ZrRhCu in Cmcm by anisotropic Eliashberg theory in r2SCAN => superconducting temperature by anisotropic Eliashberg theory in r2SCAN 0.4 K
Nb3Mo2Ru in Cmmm, orthorhombic by r2SCAN => volume 16 Å³/atom
Sc2Co in I4/mcm, tetragonal by r2SCAN+rVV10 => largest atomic moment 0.85 μB, magnetisation 0.00 T, size of the spin polarisation at Fermi level 0.00 %
AuBr2 in C2/m, monoclinic by r2SCAN+rVV10 => energy of formation -0.1 eV/atom
ScNi4Sn in F-43m, (111) surface, no spin by r2SCAN => surface energy 1.6 J/m2
CsTe2O6 in R-3m, rhombohedral, (10-11) facet by r2SCAN => surface energy 0.6 J/m2
PbZrO4 in I41/a, tetragonal by r2SCANh => net moment 0.0 μB/atom
Nb4Ru in R-3m by r2SCAN => phonon-limited resistivity at 300 K along the best direction in r2SCAN 9.19 μΩ cm, ratio of the highest to the lowest resistivity by direction in r2SCAN 1.21, phonon-limited resistivity at 77 K by Ziman's formula in r2SCAN 1.24 μΩ cm, rise of the phonon-limited resistivity with temperature at 300 K in r2SCAN 0.373 % per K, Drude lifetime of the electrons at 300 K in r2SCAN 14.6 fs, plasma energy in r2SCAN 5.87 eV
GdMoO4Cl in C2/m, monoclinic by r2SCAN+U => bulk modulus 75 GPa
SrLaMgTaO6 in Pc, monoclinic by r2SCAN+rVV10 => highest vibration at Γ, without the longitudinal shift 792 cm⁻¹, strongest Raman line between 700 and 1400 cm⁻¹ 792 cm⁻¹, scattering efficiency of the strongest Raman line between 700 and 1400 cm⁻¹ 94.8 10⁻⁹ per cm and steradian, share of the strongest Raman line between 700 and 1400 cm⁻¹ in the spectrum's area 17 %, scattering efficiency of all the Raman lines between 700 and 1400 cm⁻¹, longitudinal ones aside 94.9 10⁻⁹ per cm and steradian
Ca6TiO8 in Fm-3m, cubic by r2SCAN => shear modulus 78 GPa, Young's modulus 190 GPa
RbCu5S3 in Pmma by r2SCAN => shear modulus 9 GPa, Young's modulus 26 GPa